{"compound": "Ge solute at the Σ5(210)[001] STGB in fcc Rh", "system": "substituting for Rh 1.1 Å from the boundary plane, one solute atom per 0.81 nm²", "method": "DFT-r2SCAN", "remark": "this method missed its lab check", "segregation energy from a substitutional site in bulk Rh (negative if bound) [eV]": -0.83}
{"compound": "Si-segregated Rh(111)/TiN(001) coincidence interface", "system": "one solute atom per 1.00 nm², matched at 16:11 surface cells, rotated by 4.3°, TiN strained by 2.4% and -0.8%", "method": "RPBE", "remark": "not checked against measurements; an idealized interface, with no sites tried inside the TiN", "segregation energy from a substitutional site in bulk Rh (negative if bound) (most stable site) [eV]": -0.26}
{"compound": "Mn at the Rh(111)/N-terminated wurtzite AlN(0001̄) coincidence interface", "system": "one solute atom per 0.75 nm², matched at 4:3 surface cells, rotated by 30°, AlN strained by -0.1% and -0.1%", "method": "DFT-PBEsol", "remark": "not checked against measurements; an idealized interface, with no sites tried inside the AlN", "segregation energy from a substitutional site in bulk Rh (negative if bound) (most stable site) [eV]": -0.38}